{"formula": "Hf₄TiMo", "sg": "No. 38", "xc": "r2SCAN", "calculated E_gap [eV]": 0.00}
{"formula": "TlAu2PO4", "sg": "I-42m", "xc": "HSEsol", "calculated E_gap [eV]": 1.75}